crystal	space group	case	theory	remark	result
gas-phase dissociation SiH2Ph → SiH2 + Ph	-	-	CCSD(T)//ωB97X-D3(BJ)	not checked against measurements	bond cleavage energy at 0 K 3.25 eV
Hf0.5Zr0.5O2:Sc (Pca2₁, 6.25% cation-site substitution, 1.56% of O sites vacant for charge balance)	-	(001) film at +2% biaxial strain, one quasi-random Hf15Zr15Sc2O63 cell	DFT (PBEsol)	not checked against measurements	a-axis lattice constant 5.338 Å; b-axis length 5.135 Å; lattice constant c 5.006 Å
(111) surface of aluminum carrying 8.2 H per nm² on the terrace	-	etch step *AlH + *H → AlH2(g) (the Al is an adatom, and takes H from the terrace), 1.10 nm² cell	r²SCAN+rVV10	not checked against measurements; the open-shell product is less sure	effective barrier including desorption, defined as the largest rise from any state to a later state 2.07 eV
bare W(110)	-	bis(dimethylamino)dimethylsilane adsorbed, 1.13 nm² cell	rev-vdW-DF2//r²SCAN+rVV10	this method missed its lab check on desorption	molecular adsorption energy (negative if bound) -1.60 eV
step in which adsorbed CH3CCCCH2 and adsorbed O react to give adsorbed CH3CCCCH and adsorbed OH on Mo(110)	-	-	optB88-vdW//rev-vdW-DF2	the same calculation in rev-vdW-DF2 missed its lab check	transition-state energy relative to the separately adsorbed reactants 1.38 eV
polar orthorhombic (Pca21) HfO2	-	(001) film at +1% biaxial strain, uniform polarization reversal with the polar and spacer layers swapping roles	r²SCAN+rVV10	-	mean anion displacement relative to the cations 0.554 Å; effective anion charge averaged over the switching path -1.91 e
β-Si3N4(0001) terminated by 6.0 OH and 6.0 NH per nm², after substitution of 4.0 OH per nm² by Cl	-	1.50 nm² cell	rev-vdW-DF2//r²SCAN+rVV10	the starting surface has a lower form	ΔV_vac relative to the unmodified surface, referenced to the bulk-like potential in the slab interior -0.18 eV
α-quartz silicon dioxide	-	Fe dopant on a Si site, charge -1, spin 5/2, about C2 symmetry, nucleus: O with 2 Si at 1.61 to 1.63 Å, 4.31 Å from the atom with the most spin, mean of 2 alike	HSE06 hybrid DFT	-	isotropic ¹⁷O hyperfine constant A_iso -0.35 MHz; A_dip(¹⁷O) (A∥ = A_iso + 2A_dip) -0.26 MHz; ¹⁷O nuclear quadrupole coupling e²Qq/h -5.06 MHz; EFG asymmetry parameter η 0.28; Voronoi atomic spin population ρ 0.005 electrons; local p-channel spin population (PAW-sphere projection) 0.004 electrons
amorphous In-Zn oxide (In:Zn = 1:3)	-	O atom (neighbours Zn at 1.99 Å (which has 4 O), Zn at 2.04 Å (5 O), Zn at 2.05 Å (5 O), In at 2.14 Å (5 O); 3.56 Å from the defect) at an O vacancy (charge 0; the missing O was bonded to 2 In and 2 Zn; nearest metals In at 1.7 Å, Zn at 2.3 Å, In at 2.5 Å, Zn at 2.6 Å and Zn at 3.1 Å)	HSE06 on r²SCAN geometries	such values missed their lab check; a learned potential made the glass; it may ionize in a larger cell; includes a lasting rearrangement of the glass	nuclear quadrupole coupling constant C_Q of ¹⁷O 2.01 MHz; EFG asymmetry parameter η 0.51
phenylamine adsorbed on an unpassivated ruthenium (0001) surface	-	coverage 0.99 per nm², intact	RPA@PBEsol//r²SCAN+rVV10	this method missed its lab check	adsorption energy, negative when adsorption is favourable -2.94 eV
water interstitial (H2O or 2 OH) in a-InGaZnO4 (quench rate 3 K ps⁻¹)	-	at a site beside a void where it rests at charge 0 as two hydroxyls, with O bonded to Ga at 1.90 Å, In at 2.29 Å, and O bonded to Ga at 1.99 Å, Ga at 2.05 Å, Zn at 2.21 Å	HISS	a learned potential made the glass; not checked against measurements, and a related check on crystals missed; one site in one model	energy of two hydroxyls relative to the intact molecule -0.28 eV
4H-SiC	P63mc	interstitial W, 4H polytype, charge +3, spin 1/2, about Cs symmetry, nucleus: Si with 4 C at 1.83 to 1.99 Å and 1 W at 2.50 Å, 2.5 Å from the atom with the most spin, mean of 2 alike	PBEsol on HSE06 geometries	-	Voronoi atomic spin population ρ 0.030 electrons
amorphous Ta2O5 surface bearing 4.7 OH groups per nm²	-	reaction O-[C3H9Si]* + HfCl4 → O-HfCl3* + [C3H9Si]Cl at a full inhibitor layer of (dimethylamino)trimethylsilane (bound by SiMe3(NMe2) + H* → SiC3H9* + C2H7N; 3.9 per nm²), less one molecule per cell,, 1.27 nm² cell	ωB97M-V//r²SCAN+rVV10	not checked against measurements; one patch of a glass that a learned potential made; the slab has a lower form	apparent activation energy relative to the separated reactants 0.95 eV; activation barrier relative to the adsorbed state 1.93 eV; ΔEr for forming the adsorbed products from the non-interacting reactants 0.11 eV; ΔE_rxn (separated reactants → separated products) -0.06 eV
Co (cobalt)	P6_3/mmc, hexagonal	(0001) cleavage with Ni replacing Co atoms at the fracture plane, 4.78 Ni per nm² or 1 per 4 primitive cells of the plane, neutral cell, cut between atomic planes 1.98 Å apart	r²SCAN+rVV10 on rescaled PBEsol geometries	not checked against measurements	relaxed work of separation W_sep (both surfaces combined) 5.08 J/m²
gaseous IrS3	-	name: iridium trisulfide	B2GP-PLYP-D3(BJ)//ωB97X-D3(BJ)	not checked against measurements	EA (vertical) 3.32 eV; adiabatic EA 3.44 eV; VDE (anion) 3.53 eV
amorphous gallium-zinc oxide (5:1 Ga:Zn)	-	O atom (bonded to 3 Ga; 3.00 Å from the defect) at interstitial H (charge -1; as a hydroxyl; nearest metals Ga at 2.4 Å, Ga at 2.6 Å, Ga at 2.6 Å, Ga at 2.8 Å and Zn at 2.8 Å)	HSE06 on r²SCAN geometries	such values missed their lab check; a learned potential made the glass; it may ionize in a larger cell; metals trap two of the electrons, and in HSE06 such forms are almost never as stable as charge +1; includes a lasting rearrangement of the glass	nuclear quadrupole coupling constant C_Q of ¹⁷O 5.05 MHz
N at the Σ11 (113)[1-10] symmetric tilt grain boundary in fcc Ir	-	interstitial, 2.72 solute atoms per nm²	r2SCAN meta-GGA	-	shortest N-Ir contact 1.95 Å; Bader charge on the nitrogen solute -0.98 e; increase in normal expansion over the pure, solute-free grain boundary 0.11 Å
the reaction SiHI* → SiH* + I* on Si-terminated MnP-type RhSi(011) (axes b < a < c)	-	-	harmonic transition-state theory on rev-vdW-DF2	this method missed its lab check on barriers	log10 k_fwd (s⁻¹) at 200 °C 10.0; log10 k_fwd (s⁻¹) at 300 °C 10.5; log10 k_fwd (s⁻¹) at 400 °C 10.8; log₁₀(k_−1/s⁻¹), reverse step, per site with θ = 1 for each reacting adsorbate, T = 300 °C 10.4
reaction of [Sn(OH)6]²⁻ with Cl⁻ and H⁺ in water to give [SnCl(OH)5]²⁻ and H2O	-	-	LC-ωPBE-D3(BJ)/SMD//B3LYP-D4 with no outer waters and a literature proton hydration energy	not checked against measurements, and ωB97M-V/SMD's mean absolute error on binding constants is 8.1 log units	log K value for the reaction at 25 °C 15.9
the fifth transition state in the aqueous cleavage of the V-O bond of VO(OH)2-OVO(OH)2 (a cluster model of V2O5) by H2O2 (keeping its O-O bond)	-	3 further explicit waters, etchant at 1 mol/L, a path on which the metal first binds the new group; at this point: V-O breaks	B3LYP-D4/C-PCM	-	V–O distance to the leaving group 2.886 Å; imaginary frequency magnitude 79 cm⁻¹
adsorbed CF4 on unpassivated Ge(100) with a p(2×2) buckled-dimer reconstruction	-	coverage 0.78 per nm², intact	RPBE-D3//r²SCAN+rVV10	the same calculation in r2SCAN+rVV10 missed its lab check	adsorption energy, negative when adsorption is favourable -0.10 eV
amorphous In-Ga-Zn oxide (In:Ga:Zn = 5:1:6)	-	Zn atom (bonded to 4 O; to 5 O without the defect; 2.00 Å from the defect) at an O vacancy (charge +2; the missing O was bonded to 2 In and 2 Zn; nearest metals Zn at 2.0 Å, Zn at 2.4 Å, In at 2.4 Å, In at 2.7 Å and Zn at 3.0 Å)	LAK on r²SCAN geometries	such values missed their lab check; a learned potential made the glass; the sign means little, as η is near 1	⁶⁷Zn quadrupole coupling C_Q (eQV_zz/h) 25.9 MHz
gas-phase protolysis Cu(Me-amd) + N2H4 → Cu(NH2NH) + HMe-amd	-	HMe-amd: N,N'-dimethylacetamidine, Me-amd: N,N'-dimethylacetamidinate	transition-state theory with Eckart tunneling on PW6B95-D3(BJ)//ωB97X-D3(BJ)	the same calculation in ωB97M-V missed its lab check on rates; in ωB97M-V at 300 °C it's limited by the products' separation, so only an upper bound; overstated, as the saddle lies below the reactants; the pair may be trapped as a complex	log10 rate constant (cm3 molecule-1 s-1, 100 °C, high-P limit) -17.6; log10 rate constant (cm3 molecule-1 s-1, 200 °C, high-P limit) -15.6; log10 rate constant (cm3 molecule-1 s-1, 300 °C, high-P limit) -14.2; log10 rate constant (cm3 molecule-1 s-1, 400 °C, high-P limit) -13.3
SiBrCl2(ads) → SiCl2(ads) + Br(ads) on Si-terminated Mo5Si3(110)	-	-	rev-vdW-DF2	not checked against measurements	reaction energy for separately adsorbed reactants and products -0.98 eV
ferroelectric LN	R3c, rhombohedral	Ta dopant on a Li site	r2SCAN meta-GGA	-	nearest-neighbour distance dNN of Ta (neighbour: O), charge +4 1.93 Å; off-center displacement of Ta (charge state +4) 0.02 Å; nearest-neighbour distance dNN of Ta (neighbour: O), charge +3 1.93 Å; off-center displacement of Ta (charge state +3) 0.05 Å; nearest-neighbour distance dNN of Ta (neighbour: O), charge +2 2.00 Å; off-center displacement of Ta (charge state +2) 1.64 Å
InSb (indium(III) antimonide)	F-43m, cubic	in tension along [100], other stresses relaxed	RPBE	the same calculation in r2SCAN missed its lab check	ideal tensile strength (first maximum of the true stress) 7.85 GPa
Ta	Im-3m	O trapped at a vacancy	RPBE on rescaled r²SCAN geometries	not checked against measurements	log10 of the vacancy-to-host-atom ratio at which half of the oxygen is trapped at 100 °C -12.7; log10 of the vacancy-to-host-atom ratio at which half of the oxygen is trapped at 400 °C -7.2; log10 of the vacancy-to-host-atom ratio at which half of the oxygen is trapped at 800 °C -4.6
diamond cubic silicon	-	complex formed by a Cr interstitial and C at a substitutional site, charge 0, spin 2, about Cs symmetry, nucleus: Cr with 1 C at 2.08 Å and 8 Si at 2.39 to 2.95 Å, part of the defect and with the most spin	r²SCAN on HSE06 geometries	transition-metal guests' couplings missed their lab check; the orbital term is left out, and may be large; in a test radical the isotropic part was over 25% off the all-electron value	⁵³Cr isotropic hyperfine parameter a -1.28 MHz; axial part (A∥ − A_iso)/2 of the ⁵³Cr hyperfine tensor -2.54 MHz
the first transition state in the aqueous cleavage of the Ta-O bond of TaO(OH)2-OTaO(OH)2 (a cluster model of Ta2O5) by HF2⁻	-	3 further explicit waters, etchant at 1 mol/L, a path on which the metal first binds the new group; at this point: Ta-F forms and H transfer	B3LYP-D4/C-PCM	-	Ta–O distance to the leaving group 1.926 Å; imaginary frequency magnitude 52 cm⁻¹; forming Ta–F bond distance 3.062 Å; bond angle between the attacking and departing groups 82 °
Pca2_1 Hf0.5Zr0.5O2:Al with 6.25% Al on the cation sublattice and 1.56% compensating plus 3.12% uncompensated V_O on the O sublattice	-	stress-free, one quasi-random Hf15Zr15Al2O61 cell, uniform polarization reversal with the polar and spacer layers swapping roles	r²SCAN+rVV10	not checked against measurements; an electronic state is unsure	energy difference between the reversed and initial states at fixed dopant positions 51.7 meV per formula unit; half the switched polarization along c 45.3 μC/cm²
two H at a single O vacancy site in amorphous In Ga oxide with In and Ga in the atomic ratio 3:1	-	mean over sites	HISS	a learned potential made the glass; not checked against measurements; in r2SCAN it would probably ionise first at some sites	minimum single-hop migration barrier of H among metal sites, q = 0 0.88 eV
atomic O adsorbed on fluorinated monoclinic ZrO2(-111), with 18.0 F per nm²	-	coverage 0.75 per nm²	r²SCAN+rVV10	the surface is metastable, as it has a lower form; a bond of the surface opens	shortest interfacial O-Zr bond, adsorbate O to substrate Zr 2.24 Å; minimum O_ads–O_surf bond length 1.48 Å